Simulation summary

| Crystal | Space group | Case | Functional | Remark | Result |
|---|---|---|---|---|---|
| cubic Ti2MoAu | Fm-3m | neutral point defect v_Ti, 32 atoms per supercell, pure elements as reference | r2SCAN+SOC | doubtful: it includes the strain energy of another functional's geometry | defect formation enthalpy ΔH_f 2.69 eV |
| tetragonal Ti4MoC4(001) | I4/m | 4.3-Å-thick slab | DFT-HSE06 | doubtful: it includes the strain energy of another functional's geometry | surface energy γ 1.83 J/m2 |
| monoclinic TiSnSSe3 | Cm | - | r2SCAN+D3(BJ) | doubtful | near-Fermi-level density of states (DOS, window half-width ≈ 0.4 eV) 0.254 states/eV per atom |
| tetragonal Hf5Pt3 | I4/mcm | neutral point defect v_Hf (4-fold site), supercell size: 32 atoms, chemical potential limit: Hf-rich | DFT-PBEsol | - | defect formation enthalpy ΔH_f 1.67 eV |